compound & case & method & remark & result \\
\hline
amorphous SiO$_{2}$ surface bearing 4.1 OH per square nanometre & etch step (*O)2SiF2 + HF(g) + HF(g) → (*O)SiF3 + *OH + HF(g) (HF breaking the Si-O back bond, with a second HF as the proton's relay), initial Si site coordination: 2 F at 1.58/1.58 Å + 2 O at 1.59/1.61 Å, A$_{cell}$ = 1.45 nm² & r2SCAN+rVV10 & not checked against measurements; a better way to the gas may need less; one patch of a glass that a learned potential made; one site of one small amorphous model; the reference surface relaxed to a lower form; the surface is metastable, as it has a lower form & desorption energy of the product molecule 0.74 eV \\
(2×1)-reconstructed Si$_{0.5}$Ge$_{0.5}$(100) surface with each dimer atom terminated by one hydrogen atom & etch step (*Ge)2(*SiH)GeH + Cl(g) → (*Ge)2(*SiH)Ge• + HCl(g) (Cl• taking H), 1.22 nm² supercell & rev-vdW-DF2//r2SCAN+rVV10 & not checked against measurements; one random arrangement of the alloy & desorption energy E$_{des}$ of the volatile product 0.23 eV \\
Ir(111) with 8.8 F/nm² on the terrace & etch step *IrF4 + *F → IrF5(g) (the Ir is an adatom, and takes F from the terrace), surface unit cell of 1.02 nm² & rev-vdW-DF2//r2SCAN+rVV10 & not checked against measurements; its electronic state is in doubt; the open-shell product is less sure & desorption energy of the product molecule 2.90 eV \\
otherwise H-covered Si(001)-2×1 & reaction SnH2* → Sn* + H2(g) (elimination from an adsorbed fragment; the group's H leaves with one of its own H atoms) bridging neighbouring atoms of two dimers in one row (Si and Si), 2.36 nm² cell & rev-vdW-DF2//r2SCAN+rVV10 & not checked against measurements; includes a rearrangement after desorption & desorption energy of the gaseous byproduct -0.32 eV \\
β-Si$_{3}$N$_{4}$(0001) bearing 6.0 NH$_{2}$ groups and 6.0 NH groups per nm² & reaction N-H* + Ir(acac)3 → N-Ir(acac)2* + Hacac (first ligand exchange), surface cell area 1.50 nm² & rev-vdW-DF2//r2SCAN+rVV10 & not checked against measurements & desorption energy E$_{des}$ (gaseous product) 0.70 eV \\